Calculations on the reaction AsHC(CH3)3* → AsH* + H* + CH2C(CH3)2(g) (β-hydride elimination; the group's β H atom goes to a surface P atom that is bonded to its site) at two bonded surface atoms (Ga-AsHC(CH3)3 and P-H) on otherwise unpassivated GaP(110) surface (slab model with a 1.25 nm² lateral cell) with r2SCAN+rVV10 yield a zero-point energy difference between transition state and initial state of -0.24 eV and a ZPE(separated products) − ZPE(initial state) of -0.19 eV.
Calculations on the etch step (*Ge)GeF3 + F(g) → *Ge• + GeF4(g) (F• breaking the last Ge-Ge back bond; once the site has reacted with 2 HF) on mono-H-terminated Ge(100)-(2×1) (one H bonded to each dimer atom) (periodic surface cell, 1.28 nm² in area) with r2SCAN+rVV10 (remark: its electronic state is in doubt) yield a ZPE correction to the activation energy (from the start of the reaction path) of 0.00 eV and a difference in zero-point vibrational energy between the transition state and the separated reactants of 0.05 eV.
Calculations on the etch step (*O)Si(OH)3 + H2O(g) → *OH + Si(OH)4(g) (H2O breaking the last Si-O back bond, with a neighbouring group of the surface as the proton's relay; once the site has reacted with 2 H2O) on α-quartz SiO2(10-10) with 7.6 vicinal silanols per nm² (1.31 nm² cell) with r2SCAN+rVV10 yield a ΔE_ZPE, adsorbed reactant to TS of -0.07 eV, a transition-state ZPVE relative to that of the separated reactants of 0.06 eV, a zero-point energy term in the adsorption energy of the pre-reaction complex of 0.12 eV and a change in zero-point energy from isolated reactants to isolated products of 0.01 eV.
Calculations on the ligand transfer F* + AlCl2(CH3) → Cl* + AlFCl(CH3), which hands Cl to a top Si atom (originally bonded to 3 N and 1 F) on F/NH-terminated β-Si3N4(0001) (6.0 F/nm², 6.0 NH/nm²) (periodic surface cell, 1.50 nm² in area) with r2SCAN+rVV10 yield a ZPE(TS) − ZPE(adsorbed state) of -0.02 eV, a difference in zero-point vibrational energy between the transition state and the separated reactants of 0.02 eV, a zero-point energy change upon adsorption prior to reaction of 0.04 eV and a change in zero-point energy from the separated reactants to the separated products of -0.01 eV.
Calculations on the ligand transfer F* + BI3 → I* + BFI2, which hands I to a top Zn atom (originally bonded to 4 F and 1 O) on F-terminated wurtzite ZnO(10-10) with 11.9 F/nm² (periodic surface cell, 1.34 nm² in area) with r2SCAN+rVV10 (remark: the surface is metastable, as it has a lower form) yield a ZPE(TS) − ZPE(adsorbed state) of -0.01 eV, a difference in zero-point vibrational energy between the transition state and the separated reactants of 0.02 eV and a zero-point energy change upon adsorption prior to reaction of 0.03 eV.
Calculations on the reaction CBr4(g) → CBr3* + Br* (dissociative adsorption) at two atoms of one trimer (bare As and bare As) on GaAs(111)B-2×2 free of foreign adsorbates (slab model with a 1.66 nm² lateral cell) with r2SCAN+rVV10 (remark: a structure isn't fully relaxed) yield a change in activation energy on including ZPE, with the adsorbed state as the initial state of -0.02 eV and a change in the transition-state energy on including ZPE, versus separated reactants of -0.01 eV.
With r2SCAN+rVV10, we obtain for the etch step Cl(g) → Cl (on the site's own Si), with the surface's Si-Si and Si-Si (the named bond) parted, and Si-Cl formed (the first reaction of Cl• near the Si-Si back bond of (*Si)2SiCl2; once the site has reacted with 1 Cl2) on Si(111) with a full layer of Cl, one on each top Si atom (periodic surface cell, 1.15 nm² in area) (remark: an adsorbed atom starts beneath the surface; includes the strain of a crowded layer) a ZPE(TS) − ZPE(adsorbed state) of -0.01 eV.